Relaxed structures from a DFT study of interstitial Si near the interface of Si4O5N2 on Si(001)

They can include metastable forms and reference structures, such as a clean host or a free molecule. Learned potentials proposed many of the starting structures, and made any amorphous part.

A periodic cell (H6N22O54Si155, charge +1, net moment 1 μB), relaxed in r2SCAN:
237
Lattice="11.5491 0 0 0 11.5491 0 -0.5436 -0.5228 28.8671" pbc="T T T"
O 10.903 7.273 0.188
O 0.386 11.346 0.297
O 3.297 11.321 0.326
Si 10.293 11.418 0.498
Si 9.287 3.836 0.574
O 5.143 6.011 0.596
Si 4.936 11.237 0.637
Si 2.183 3.55 0.663
Si 4.561 7.52 0.659
Si 5.189 3.271 0.837
Si 9.454 7.438 1.017
Si 2.259 7.578 1.011
Si 1.836 11.345 1.116
Si 9.55 1.784 1.812
O 5.535 8.056 1.852
Si 5.461 5.225 2.041
Si 1.773 5.519 2.018
Si 9.537 9.578 1.953
Si 5.476 1.444 2.14
Si 1.821 1.819 2.232
Si 9.363 5.505 2.235
Si 5.517 9.649 2.292
Si 1.802 9.415 2.37
Si 7.573 1.717 3.258
Si 11.339 1.856 3.41
Si 7.375 5.598 3.417
Si 11.389 5.554 3.427
Si 7.604 9.649 3.381
Si 3.629 5.551 3.497
Si 11.323 9.453 3.505
Si 3.681 1.72 3.623
Si 3.668 9.56 3.735
Si 7.482 3.643 4.729
Si 7.483 7.607 4.691
Si 7.569 -0.069 4.806
Si 11.337 7.497 4.803
Si 11.347 11.445 4.775
Si 3.681 3.681 4.907
Si 11.364 3.699 4.857
Si 3.675 7.503 4.858
Si 3.62 11.446 5.038
Si 9.387 7.532 6.123
Si 9.46 -0.107 6.181
Si 1.732 3.678 6.231
Si 5.627 3.668 6.203
Si 9.397 3.699 6.155
Si 1.718 7.531 6.174
Si 5.619 7.549 6.158
Si 1.651 11.434 6.242
Si 5.64 11.43 6.194
Si 5.63 5.626 7.531
Si 9.398 5.631 7.527
Si 1.694 9.473 7.518
Si 5.589 9.482 7.504
Si 9.421 9.479 7.492
Si 1.712 1.775 7.604
Si 5.611 1.763 7.575
Si 9.437 1.792 7.56
Si 1.729 5.628 7.565
Si 3.642 9.501 8.841
Si 3.673 1.748 8.907
Si 7.516 1.76 8.929
Si 11.349 1.776 8.941
Si 3.685 5.637 8.897
Si 7.509 5.636 8.931
Si 11.335 5.637 8.906
Si 7.493 9.492 8.862
Si 11.339 9.488 8.875
Si 3.678 3.678 10.236
Si -0.191 7.597 10.245
Si 3.66 7.608 10.224
Si 7.487 7.603 10.24
Si -0.194 -0.167 10.288
Si 3.66 -0.175 10.268
Si 7.481 -0.174 10.282
Si -0.19 3.699 10.265
Si 7.494 3.688 10.256
Si 1.757 -0.178 11.649
Si 9.41 -0.2 11.623
Si 9.419 3.643 11.579
Si 1.76 3.665 11.598
Si 5.577 3.696 11.624
Si 1.747 7.594 11.607
Si 9.419 7.648 11.564
Si 5.565 7.672 11.607
Si 5.554 -0.154 11.671
Si 9.43 5.657 12.738
Si 1.789 5.619 12.886
Si 5.512 5.705 12.851
Si 9.356 1.716 12.962
Si 1.734 1.752 13.004
Si 5.527 1.78 13.024
Si 1.81 9.473 13.063
Si 5.625 9.527 13.123
Si 9.442 9.486 13.073
Si 7.516 5.772 14.017
Si -0.228 5.547 14.068
Si -0.255 1.56 14.277
Si 3.666 5.719 14.321
Si 7.455 1.721 14.387
Si 3.619 1.837 14.44
Si -0.138 9.412 14.392
Si 3.714 9.506 14.522
Si 7.571 9.601 14.543
Si 10.988 3.585 15.285
Si 7.255 3.877 15.276
Si -0.02 7.343 15.519
Si 7.599 7.491 15.602
Si 3.546 3.847 15.744
Si -0.202 -0.251 15.816
Si 3.703 -0.061 15.833
Si 3.789 7.538 15.88
Si 7.595 -0.017 16.072
Si 8.973 3.759 16.763
Si 5.566 4.455 16.816
Si 9.609 7.051 16.75
Si 5.818 6.8 16.949
Si 1.715 0.234 17.041
H 1.643 1.739 17.032
Si 1.785 6.963 17.002
Si 5.545 -0.032 17.334
Si 1.926 4.529 17.36
N 9.65 5.282 17.427
Si 9.654 -0.054 17.478
Si -0.323 3.839 17.57
O 8.195 2.662 17.745
O 5.34 10.105 18.207
O 6.013 3.95 18.348
O 1.345 7.922 18.268
N 9.743 7.599 18.399
O 9.453 10.183 18.41
N 5.604 1.331 18.48
O 6.327 6.945 18.505
O 10.225 1.058 18.562
Si 6.83 2.573 18.641
O 2.473 3.805 18.742
Si 9.746 6.016 19.006
Si 1.854 -0.022 19.385
Si 9.381 8.925 19.415
O -0.35 5.561 19.539
N 3.56 -0.113 19.65
O 3.424 8.663 19.585
Si 4.433 9.935 19.572
Si 1.815 8.416 19.739
Si 4.548 1.288 19.887
N 1.081 1.555 19.941
Si 7.148 7.037 19.903
Si 10.894 1.367 20.033
N 7.811 8.635 20.029
O 7.38 2.319 20.131
Si 2.033 3.069 20.143
N 8.503 5.888 20.129
N 1.199 10.028 20.087
N 3.526 2.466 20.738
O 1.392 7.149 20.746
O 10.381 9.055 20.736
O 7.605 -0.326 20.791
O 5.436 9.694 20.811
O 10.651 0.045 20.933
O 10.157 2.538 20.885
Si 0.493 5.748 20.917
H 6.142 6.791 20.934
O 1.353 4.326 21.026
Si 7.038 9.731 21.082
Si -0.099 10.222 21.202
Si 7.087 1.152 21.253
N 5.415 1.077 21.408
Si 9.022 5.634 21.762
N 10.754 5.877 22.074
H 3.01 0.387 22.179
Si 3.939 1.519 22.182
O 8.626 4.146 22.243
Si 9.282 2.672 22.272
O 8.051 1.623 22.457
O 8.091 6.699 22.544
O 7.329 9.265 22.615
O 0.524 10.358 22.7
Si 7.227 7.811 23.336
O 5.639 7.429 23.375
O 10.214 2.456 23.561
O 3.971 2.009 23.726
H 1.148 4.623 23.819
Si 10.951 6.153 23.769
O 10.794 7.732 24.118
Si 0.995 10.879 24.196
N 0.856 5.446 24.333
O 3.223 8.09 24.348
O 2.5 -0.084 24.419
H 7.07 4.358 24.357
O 9.623 5.516 24.467
O 0.046 0.55 24.648
Si 4.703 7.507 24.698
N 7.834 7.737 24.934
Si 3.57 1.006 24.986
Si 10.484 1.672 24.95
N 7.096 4.941 25.182
N 0.87 9.476 25.156
Si 8.37 6.071 25.341
O 4.591 6.02 25.378
Si 10.899 8.752 25.384
O 9.785 9.915 25.447
O 4.901 0.232 25.47
O 9.193 0.927 25.585
Si 2.196 8.498 25.56
N 5.378 8.608 25.835
O 10.99 2.791 25.986
Si 1.346 5.542 25.99
Si 7.058 8.823 26.05
N 7.27 10.545 26.036
O 3.014 1.927 26.189
Si 5.718 5.135 26.177
O 1.802 7.072 26.224
Si 8.893 11.024 26.244
O 2.47 4.458 26.411
Si 5.936 -0.098 26.688
O 2.96 9.373 26.671
N 5.086 3.662 26.805
O 10.87 7.917 26.762
Si 3.393 3.279 27.041
N 0 5.252 27.031
N 8.864 6.145 26.962
Si 4.454 9.089 27.188
O 6.489 1.288 27.322
Si -0.402 3.612 27.363
O 6.283 6.029 27.422
Si 10.451 6.504 27.451
O 7.453 8.373 27.566
O 9.22 11.037 27.835
Si 6.072 2.745 27.939
N 5.107 10.517 27.909
Si 7.615 6.785 27.962
O 0.718 2.819 28.203
O 4.37 7.871 28.229
O 9.884 3.589 28.336
O 7.423 3.448 28.482
H 1.197 7.303 28.524
N 3.182 2.986 28.754

A periodic cell (H6N22O54Si155, charge +2), relaxed in r2SCAN:
237
Lattice="11.5491 0 0 0 11.5491 0 -0.5436 -0.5228 28.8671" pbc="T T T"
O 10.919 7.266 0.171
O 3.324 11.338 0.335
O 0.42 11.363 0.309
Si 10.327 11.418 0.513
Si 9.306 3.835 0.556
O 5.169 6.027 0.605
Si 4.962 11.252 0.649
Si 2.196 3.569 0.693
Si 4.586 7.535 0.672
Si 5.195 3.286 0.848
Si 9.479 7.445 1.015
Si 2.286 7.599 1.02
Si 1.867 11.364 1.132
Si 9.582 1.796 1.809
O 5.559 8.072 1.866
Si 5.49 5.242 2.048
Si 1.806 5.545 2.037
Si 9.576 9.583 1.961
Si 5.503 1.461 2.15
Si 9.404 5.509 2.223
Si 1.858 1.834 2.255
Si 5.551 9.666 2.302
Si 1.841 9.435 2.387
Si 7.608 1.743 3.253
Si 11.369 1.879 3.412
Si 7.415 5.616 3.41
Si 11.42 5.579 3.431
Si 7.641 9.668 3.385
Si 3.668 5.581 3.512
Si 11.36 9.472 3.515
Si 3.72 1.739 3.646
Si 3.708 9.585 3.753
Si 7.521 3.669 4.726
Si 7.525 7.627 4.693
Si 11.388 -0.079 4.775
Si 7.615 -0.039 4.8
Si 11.376 7.519 4.812
Si 3.721 3.709 4.917
Si 11.401 3.724 4.856
Si 3.721 7.532 4.88
Si 3.67 -0.083 5.066
Si 9.428 7.56 6.127
Si 5.705 -0.083 6.207
Si 9.504 -0.072 6.176
Si 1.766 3.711 6.232
Si 5.672 3.706 6.204
Si 9.437 3.731 6.15
Si 1.755 7.561 6.185
Si 5.673 7.586 6.177
Si 1.687 -0.085 6.251
Si 5.686 5.657 7.543
Si 9.445 5.657 7.527
Si 1.732 9.506 7.528
Si 5.675 9.526 7.528
Si 9.472 9.516 7.483
Si 1.748 1.813 7.606
Si 5.66 1.808 7.579
Si 9.483 1.828 7.552
Si 1.77 5.657 7.572
Si 3.702 9.574 8.817
Si -0.163 1.822 8.945
Si 3.713 1.803 8.9
Si 7.572 1.807 8.924
Si 3.733 5.679 8.894
Si 7.571 5.657 8.944
Si 11.375 5.668 8.913
Si 7.59 9.522 8.9
Si 11.368 9.527 8.885
Si 3.726 3.723 10.242
Si -0.151 7.631 10.247
Si 3.753 7.681 10.171
Si -0.179 -0.116 10.291
Si 3.672 -0.109 10.263
Si 7.536 -0.11 10.285
Si -0.149 3.737 10.283
Si 7.572 3.714 10.28
Si 7.613 7.608 10.271
Si 1.835 7.718 11.512
Si 5.583 -0.123 11.628
Si 5.64 3.719 11.614
Si 9.485 3.671 11.641
Si 1.805 3.754 11.604
Si 5.654 7.702 11.559
Si 1.756 -0.081 11.655
Si 9.445 -0.11 11.659
Si 9.526 7.593 11.669
Si 5.688 5.744 12.8
Si 1.95 5.783 12.771
Si 9.62 5.589 12.936
Si 1.73 1.849 13.039
Si 5.574 1.78 12.993
Si 9.415 9.542 13.035
Si 1.808 9.551 13.029
Si 9.419 1.783 13.076
Si 5.647 9.554 13.062
Si 0.111 5.706 14.145
Si 7.614 5.767 14.089
Si 3.822 5.767 14.196
Si -0.185 9.545 14.312
Si 7.454 1.739 14.406
Si 3.657 1.869 14.38
Si 3.733 9.489 14.445
Si -0.199 1.741 14.453
Si 7.545 9.612 14.514
Si 7.221 3.862 15.324
Si -0.208 7.568 15.467
Si 3.472 3.896 15.596
Si 7.51 7.546 15.626
Si 3.786 -0.078 15.738
Si -0.261 -0.2 15.807
Si 3.744 7.531 15.813
Si 7.558 -0.034 16.061
Si 1.255 4.777 16.053
Si 11.141 3.156 16.327
Si 5.446 4.455 16.818
Si 1.614 7.054 16.762
Si 9.468 7.069 16.797
Si 1.77 -0.155 16.935
Si 8.898 3.826 16.856
Si 5.734 6.799 16.961
H 2.072 1.462 17.138
Si 5.533 -0.063 17.351
N 9.28 5.398 17.416
Si 9.565 -0.119 17.483
O 8.136 2.777 17.905
Si 0.995 2.346 17.952
O 1.395 7.728 18.239
O 5.289 10.067 18.202
O 5.822 3.916 18.365
N 9.824 7.568 18.447
O 9.491 10.131 18.444
N 5.548 1.287 18.517
O 6.262 6.942 18.515
O 9.996 1.025 18.62
O 2.013 3.463 18.63
Si 6.726 2.605 18.699
Si 9.699 5.944 18.969
Si 1.826 -0.275 19.295
Si 9.389 8.862 19.445
O 11.111 5.327 19.499
N 0.91 1.48 19.627
O 3.405 8.574 19.596
Si 4.415 9.844 19.574
N 3.494 -0.207 19.661
Si 1.803 8.252 19.697
Si 4.484 1.196 19.902
Si 7.116 7.016 19.899
N 7.793 8.619 20.011
N 1.143 9.866 20.04
Si 10.708 1.232 20.059
N 8.465 5.874 20.129
O 7.223 2.35 20.211
Si 1.978 3.039 20.213
N 3.423 2.377 20.745
O 1.326 7.027 20.704
O 7.551 -0.321 20.788
O 10.341 8.987 20.809
O 5.421 9.652 20.809
O 10.089 2.434 20.929
Si 0.388 5.66 20.864
H 6.116 6.792 20.942
O 10.701 -0.049 20.997
O 1.326 4.269 21.056
Si 7.029 9.709 21.076
Si -0.086 10.093 21.242
Si 7 1.134 21.291
N 5.32 1.005 21.432
Si 8.971 5.614 21.757
N 10.708 5.832 22.055
H 2.892 0.356 22.196
Si 3.862 1.452 22.22
O 8.576 4.12 22.236
Si 9.203 2.644 22.322
O 7.968 1.597 22.496
O 8.061 6.683 22.549
O 7.331 9.257 22.606
O 0.623 10.271 22.685
Si 7.216 7.807 23.345
O 5.625 7.442 23.379
O 10.159 2.446 23.587
O 3.918 1.98 23.738
H 1.141 4.62 23.81
Si 10.936 6.144 23.752
O 10.79 7.733 24.071
Si 1.017 10.836 24.203
H 7.043 4.37 24.348
N 0.844 5.445 24.317
O 3.217 8.093 24.361
O 2.512 -0.118 24.458
O 0.039 0.519 24.541
O 9.611 5.516 24.459
Si 4.699 7.514 24.712
N 7.831 7.736 24.935
Si 3.567 0.985 25.03
Si 10.508 1.642 24.953
N 7.084 4.941 25.18
N 0.865 9.452 25.17
Si 8.361 6.066 25.345
O 4.587 6.025 25.385
Si 10.89 8.727 25.365
O 9.787 9.899 25.437
O 4.924 0.24 25.472
O 9.232 0.908 25.618
Si 2.195 8.48 25.584
N 5.378 8.62 25.839
O -0.462 2.739 25.972
Si 1.341 5.524 25.981
N 7.284 10.546 26.045
Si 7.06 8.825 26.057
O 3.016 1.908 26.225
Si 5.713 5.137 26.186
O 1.807 7.047 26.232
Si 8.911 11.002 26.263
O 2.463 4.432 26.386
Si 5.956 -0.09 26.701
O 10.868 7.873 26.725
O 2.957 9.361 26.691
N 5.084 3.661 26.808
N -0.004 5.223 27.016
N 8.857 6.129 26.962
Si 3.395 3.279 27.055
Si 4.461 9.099 27.2
O 6.508 1.3 27.328
Si -0.385 3.578 27.353
O 6.284 6.033 27.424
Si 10.449 6.474 27.44
O 7.462 8.369 27.568
O 9.248 11 27.848
N 5.116 10.53 27.912
Si 6.073 2.752 27.951
Si 7.618 6.782 27.97
O 0.712 2.822 28.25
O 4.399 7.885 28.242
O 9.849 3.531 28.25
O 7.408 3.469 28.515
H 1.211 7.323 28.537
N 3.186 3.008 28.767

A periodic cell (H6N22O54Si155, charge +2), relaxed in r2SCAN:
237
Lattice="11.5491 0 0 0 11.5491 0 -0.5436 -0.5228 28.8671" pbc="T T T"
O 10.915 7.273 0.183
O 3.31 11.329 0.341
O 0.398 11.35 0.308
Si 10.303 11.424 0.493
Si 9.299 3.841 0.571
O 5.158 6.012 0.601
Si 4.951 11.243 0.635
Si 2.196 3.551 0.658
Si 4.577 7.521 0.659
Si 5.203 3.273 0.83
Si 9.466 7.438 1.008
Si 2.272 7.579 1.005
Si 1.847 11.35 1.119
Si 9.559 1.788 1.813
O 5.545 8.059 1.857
Si 9.544 9.579 1.948
Si 5.475 5.226 2.043
Si 1.784 5.522 2.021
Si 5.491 1.45 2.145
Si 1.83 1.826 2.239
Si 9.374 5.51 2.236
Si 5.526 9.651 2.298
Si 1.811 9.41 2.371
Si 7.586 1.722 3.26
Si 11.347 1.861 3.411
Si 7.387 5.6 3.417
Si 11.398 5.556 3.425
Si 7.615 9.653 3.381
Si 3.64 5.548 3.493
Si 11.328 9.459 3.5
Si 3.694 1.723 3.62
Si 3.672 9.561 3.735
Si 7.491 3.649 4.731
Si 7.492 7.613 4.69
Si 7.58 -0.065 4.807
Si 11.347 7.5 4.8
Si 11.357 11.447 4.776
Si 3.689 3.683 4.909
Si 11.37 3.704 4.86
Si 3.685 7.501 4.856
Si 3.63 11.445 5.038
Si 9.395 7.538 6.118
Si 1.662 -0.111 6.242
Si 9.469 -0.101 6.179
Si 1.74 3.683 6.229
Si 5.634 3.671 6.201
Si 9.405 3.706 6.157
Si 1.727 7.534 6.168
Si 5.626 7.552 6.153
Si 5.649 11.434 6.192
Si 5.632 5.631 7.526
Si 9.403 5.641 7.524
Si 1.71 9.472 7.514
Si 5.591 9.485 7.502
Si 9.431 9.485 7.486
Si 1.72 1.781 7.601
Si 5.613 1.766 7.572
Si 9.443 1.797 7.557
Si 1.736 5.632 7.561
Si 3.65 9.504 8.847
Si 7.499 9.493 8.85
Si 3.677 1.754 8.906
Si 7.52 1.761 8.922
Si 11.356 1.781 8.934
Si 3.69 5.645 8.895
Si 7.51 5.647 8.924
Si 11.341 5.648 8.9
Si 11.351 9.492 8.863
Si 3.685 3.687 10.231
Si 7.492 3.695 10.239
Si -0.178 7.606 10.239
Si 3.676 7.608 10.233
Si 7.487 7.614 10.235
Si -0.184 -0.165 10.273
Si 3.657 -0.166 10.268
Si 7.472 -0.175 10.269
Si -0.187 3.707 10.252
Si 9.426 7.657 11.546
Si 9.418 3.649 11.559
Si 1.76 3.677 11.585
Si 5.586 3.709 11.622
Si 1.757 7.609 11.609
Si 5.578 7.682 11.627
Si 9.413 11.328 11.587
Si 1.753 -0.174 11.652
Si 5.55 -0.144 11.669
Si 9.43 5.666 12.713
Si 9.32 1.697 12.9
Si 1.821 5.627 12.874
Si 5.542 5.708 12.863
Si 1.725 1.769 12.993
Si 5.522 1.794 13.017
Si 1.802 9.48 13.079
Si 9.434 9.487 13.062
Si 5.6 9.553 13.138
Si -0.212 5.597 14.03
Si 7.552 5.78 14.045
Si 11.243 1.532 14.215
Si 3.693 5.735 14.319
Si 7.463 1.705 14.369
Si 3.615 1.876 14.432
Si -0.156 9.388 14.394
Si 7.558 9.629 14.526
Si 3.685 9.534 14.561
Si 11.066 3.599 15.171
Si 7.426 3.843 15.266
Si -0.065 7.326 15.552
Si 7.587 7.544 15.595
Si 3.659 3.87 15.747
Si -0.25 -0.262 15.796
Si 3.668 0.012 15.859
Si 3.787 7.534 15.892
Si 7.585 -0.011 16.071
Si 5.71 4.463 16.791
Si 9.543 7.055 16.793
Si 9.129 3.79 16.856
Si 1.639 0.249 17.048
Si 5.838 6.818 16.955
Si 1.768 6.948 16.998
H 1.214 1.8 17.092
Si 5.538 0.001 17.341
Si 0.036 3.282 17.341
Si 2.032 4.513 17.383
N 9.398 5.375 17.431
Si 9.639 -0.06 17.504
O 8.283 2.692 17.782
O 1.359 7.949 18.236
O 5.338 10.124 18.187
O 6.088 3.963 18.337
N 9.795 7.607 18.428
O 9.443 10.179 18.425
N 5.643 1.353 18.49
O 6.331 6.962 18.51
O 10.246 1.037 18.592
Si 6.894 2.585 18.654
O 2.564 3.832 18.791
Si 9.747 5.993 18.992
Si 1.866 0.002 19.407
Si 9.399 8.918 19.437
O -0.357 5.471 19.498
N 3.575 -0.091 19.627
O 3.426 8.679 19.574
Si 4.441 9.946 19.56
Si 1.815 8.425 19.719
Si 4.579 1.303 19.897
Si 7.161 7.032 19.912
N 1.101 1.577 19.951
N 7.824 8.631 20.039
Si 10.912 1.369 20.069
O 7.418 2.317 20.146
N 8.513 5.892 20.138
N 1.206 10.044 20.078
Si 2.073 3.088 20.176
O 1.371 7.144 20.694
O 7.632 -0.329 20.794
N 3.553 2.463 20.768
O 10.393 9.071 20.758
O 5.449 9.709 20.794
O 10.171 2.553 20.89
Si 0.477 5.736 20.875
H 6.146 6.789 20.935
O 10.68 0.059 20.978
O 1.368 4.335 21.034
Si 7.049 9.732 21.082
Si -0.079 10.225 21.22
Si 7.118 1.147 21.265
N 5.445 1.073 21.412
Si 9.029 5.64 21.764
N 10.762 5.882 22.057
H 3.054 0.361 22.188
Si 3.972 1.504 22.199
Si 9.297 2.683 22.283
O 8.635 4.152 22.253
O 8.077 1.621 22.469
O 8.099 6.703 22.551
O 7.327 9.27 22.619
O 0.566 10.348 22.706
Si 7.234 7.815 23.338
O 5.647 7.431 23.378
O 10.239 2.463 23.562
O 3.994 2.001 23.738
H 1.207 4.668 23.789
Si 10.968 6.161 23.753
O 10.809 7.742 24.103
Si 1.016 10.876 24.206
H 7.076 4.371 24.345
N 0.87 5.456 24.328
O 2.52 -0.089 24.43
O 3.232 8.094 24.357
O 9.643 5.526 24.462
O 0.063 0.548 24.644
Si 4.712 7.509 24.701
Si 10.502 1.671 24.948
N 7.846 7.74 24.935
Si 3.587 1.002 24.997
N 7.11 4.943 25.177
N 0.883 9.476 25.167
Si 8.386 6.073 25.333
O 4.602 6.021 25.38
Si 10.91 8.751 25.376
O 9.798 9.916 25.443
O 4.918 0.229 25.481
O 9.207 0.927 25.577
Si 2.207 8.497 25.571
N 5.391 8.61 25.838
O 11.002 2.785 25.992
Si 1.358 5.544 25.985
N 7.285 10.545 26.042
Si 7.072 8.824 26.051
O 3.028 1.923 26.199
Si 5.732 5.137 26.172
O 1.818 7.07 26.238
Si 8.909 11.025 26.237
O 2.481 4.457 26.408
Si 5.955 -0.098 26.694
O 2.972 9.374 26.683
N 5.099 3.662 26.803
O 10.879 7.912 26.753
Si 3.407 3.281 27.035
N 0.013 5.251 27.028
N 8.874 6.14 26.958
Si 4.469 9.09 27.189
O 6.509 1.288 27.331
Si -0.389 3.612 27.361
O 6.293 6.025 27.424
Si 10.461 6.501 27.443
O 7.466 8.372 27.569
O 9.239 -0.505 27.831
Si 6.087 2.748 27.932
N 5.122 10.519 27.916
Si 7.626 6.783 27.955
O 0.729 2.819 28.206
O 4.389 7.876 28.236
O 9.901 3.593 28.343
O 7.434 3.453 28.485
H 1.206 7.307 28.521
N 3.195 2.991 28.755

A periodic cell (H6N22O54Si155, charge +2), relaxed in r2SCAN:
237
Lattice="11.5491 0 0 0 11.5491 0 -0.5436 -0.5228 28.8671" pbc="T T T"
O 10.907 7.273 0.183
O 3.307 11.331 0.329
O 0.397 11.354 0.296
Si 10.304 11.422 0.492
Si 9.291 3.84 0.565
O 5.158 6.017 0.597
Si 4.947 11.245 0.631
Si 2.184 3.558 0.667
Si 4.574 7.525 0.656
Si 5.193 3.278 0.836
Si 9.459 7.442 1.01
Si 2.271 7.583 1.005
Si 1.845 11.354 1.114
Si 9.561 1.79 1.805
O 5.545 8.063 1.853
Si 9.55 9.582 1.946
Si 5.475 5.231 2.04
Si 1.783 5.528 2.022
Si 5.489 1.451 2.139
Si 1.831 1.826 2.235
Si 9.376 5.51 2.229
Si 5.529 9.657 2.288
Si 1.814 9.419 2.365
Si 7.588 1.726 3.249
Si 11.348 1.863 3.407
Si 7.39 5.604 3.411
Si 11.399 5.562 3.425
Si 7.619 9.658 3.372
Si 3.644 5.559 3.494
Si 11.334 9.46 3.499
Si 3.695 1.728 3.619
Si 3.679 9.568 3.729
Si 7.499 3.652 4.721
Si 7.501 7.617 4.68
Si 7.588 -0.059 4.795
Si 11.353 7.506 4.799
Si 11.362 11.452 4.77
Si 3.697 3.688 4.904
Si 11.378 3.707 4.854
Si 3.693 7.513 4.854
Si 3.637 11.451 5.035
Si 9.412 3.709 6.15
Si 9.401 7.543 6.115
Si 5.641 7.562 6.147
Si 1.668 -0.108 6.236
Si 5.662 -0.107 6.181
Si 9.475 -0.096 6.172
Si 1.748 3.687 6.226
Si 5.646 3.678 6.194
Si 1.735 7.541 6.167
Si 5.65 5.639 7.517
Si 9.415 5.643 7.518
Si 1.717 9.481 7.513
Si 5.619 9.497 7.493
Si 9.439 9.491 7.481
Si 1.732 1.783 7.596
Si 5.632 1.771 7.564
Si 9.454 1.801 7.552
Si 1.749 5.637 7.557
Si 3.675 9.512 8.824
Si 3.696 1.756 8.895
Si 7.534 1.768 8.921
Si 11.368 1.784 8.93
Si 3.709 5.65 8.884
Si 7.526 5.651 8.92
Si 11.352 5.651 8.895
Si 7.518 9.51 8.859
Si 11.355 9.5 8.862
Si -0.17 3.71 10.247
Si 3.709 3.688 10.218
Si 7.505 3.7 10.24
Si -0.173 7.612 10.232
Si 3.705 7.622 10.208
Si 7.504 7.617 10.23
Si -0.172 -0.158 10.277
Si 3.692 -0.168 10.251
Si 7.507 -0.156 10.289
Si 1.786 -0.178 11.621
Si 9.444 -0.181 11.629
Si 1.786 3.679 11.568
Si 5.599 3.7 11.623
Si 9.436 3.656 11.556
Si 1.783 7.636 11.568
Si 5.596 7.67 11.618
Si 9.434 7.677 11.551
Si 5.574 -0.152 11.671
Si 9.424 5.673 12.7
Si 1.855 5.658 12.813
Si 5.552 5.698 12.868
Si 1.778 1.756 12.956
Si 5.55 1.782 13.021
Si 9.368 1.751 12.961
Si 1.829 9.489 13.057
Si 5.637 9.53 13.129
Si 9.455 9.504 13.078
Si -0.174 5.658 13.954
Si 7.557 5.754 14.051
Si -0.204 1.578 14.243
Si 3.679 5.727 14.312
Si 7.474 1.701 14.397
Si 3.636 1.824 14.428
Si -0.122 9.451 14.388
Si 3.72 9.507 14.53
Si 7.579 9.613 14.547
Si 11.244 3.684 15.094
Si 7.343 3.841 15.312
Si -0.025 7.373 15.51
Si 7.599 7.504 15.605
Si 3.547 3.839 15.714
Si -0.196 -0.212 15.819
Si 3.704 -0.061 15.841
Si 3.788 7.528 15.886
Si 7.59 -0.021 16.101
Si 5.576 4.448 16.811
Si 9.602 7.081 16.753
Si 8.941 3.692 16.931
Si 5.822 6.799 16.95
Si 1.765 6.958 16.996
Si 1.72 0.237 17.054
H 1.662 1.739 17.055
Si 11.14 3.963 17.342
Si 5.527 -0.034 17.363
Si 1.911 4.502 17.361
N 9.668 5.302 17.414
Si 9.656 -0.042 17.489
O 8.114 2.656 17.894
O 5.305 10.094 18.212
O 1.326 7.894 18.269
O 5.924 3.952 18.365
N 9.762 7.611 18.405
O 9.485 10.192 18.422
N 5.557 1.309 18.534
O 6.338 6.935 18.499
O 10.217 1.083 18.564
Si 6.721 2.584 18.738
O 2.4 3.76 18.733
Si 9.766 6.032 19.015
Si 1.825 -0.047 19.399
Si 9.384 8.934 19.426
O -0.349 5.511 19.534
O 3.403 8.632 19.584
Si 4.408 9.906 19.583
N 3.523 -0.151 19.681
Si 1.794 8.391 19.744
Si 4.505 1.24 19.939
Si 7.152 7.046 19.904
N 1.048 1.534 19.955
N 7.803 8.652 20.014
Si 10.863 1.342 20.057
N 8.508 5.895 20.12
N 1.169 10.001 20.084
O 7.231 2.382 20.244
Si 2.002 3.038 20.16
N 3.501 2.452 20.748
O 1.376 7.122 20.743
O 7.556 -0.3 20.796
O 10.367 9.032 20.758
O 5.423 9.665 20.809
O 10.62 0.012 20.936
O 10.104 2.512 20.886
Si 0.481 5.721 20.924
H 6.141 6.797 20.928
O 1.338 4.299 21.037
Si 7.024 9.739 21.08
Si -0.113 10.2 21.22
Si 7.016 1.153 21.323
N 5.345 1.016 21.476
Si 9.012 5.629 21.765
N 10.743 5.864 22.072
H 2.893 0.433 22.203
Si 3.875 1.519 22.219
O 8.603 4.143 22.239
Si 9.246 2.664 22.288
O 8.015 1.616 22.5
O 8.083 6.706 22.529
O 7.33 9.268 22.607
O 0.53 10.356 22.703
Si 7.224 7.815 23.333
O 5.636 7.436 23.37
O 10.202 2.455 23.559
O 3.928 2.022 23.754
H 1.118 4.598 23.833
Si 10.946 6.15 23.769
O 10.795 7.731 24.109
Si 0.997 10.876 24.206
N 0.852 5.441 24.327
O 3.221 8.097 24.346
O 2.504 -0.097 24.443
H 7.061 4.361 24.354
O 9.613 5.516 24.457
O 0.05 0.554 24.634
Si 4.701 7.512 24.695
Si 10.487 1.673 24.949
N 7.834 7.739 24.928
Si 3.56 1.004 25.013
N 7.09 4.943 25.178
N 0.867 9.473 25.158
Si 8.365 6.071 25.339
O 4.588 6.025 25.375
Si 10.896 8.749 25.379
O 9.785 9.915 25.438
O 4.907 0.244 25.47
O 9.199 0.928 25.588
Si 2.196 8.498 25.561
N 5.379 8.614 25.83
O 11.005 2.791 25.979
Si 1.346 5.54 25.985
Si 7.059 8.827 26.046
N 7.274 10.549 26.033
O 3.008 1.915 26.223
Si 5.713 5.139 26.175
O 1.801 7.069 26.219
Si 8.898 11.023 26.241
O 2.467 4.453 26.405
Si 5.943 -0.091 26.687
O 2.959 9.37 26.676
N 5.083 3.665 26.805
O 10.867 7.914 26.756
Si 3.392 3.282 27.047
N 0.001 5.251 27.028
N 8.862 6.143 26.958
Si 4.458 9.094 27.184
O 6.498 1.294 27.324
Si -0.398 3.611 27.358
O 6.282 6.033 27.419
Si 10.45 6.501 27.445
O 7.456 8.375 27.562
O 9.229 11.033 27.831
Si 6.073 2.75 27.936
N 5.111 10.524 27.904
Si 7.614 6.788 27.957
O 0.716 2.824 28.212
O 4.383 7.88 28.231
O 9.877 3.582 28.317
O 7.417 3.458 28.49
H 1.204 7.305 28.52
N 3.183 3 28.762
